KAg3CdC6N6 in P312, +1.5% biaxial strain in the (0001) plane by DFT (r2SCAN) → lattice constant a 6.865 Å, lattice constant c 8.409 Å, density 3.054 g/cm³, mean distance to the nearest neighbour 1.489 Å, shortest distance from N to its first shell of neighbours 1.165 Å, longest distance from N to its first shell of neighbours 1.165 Å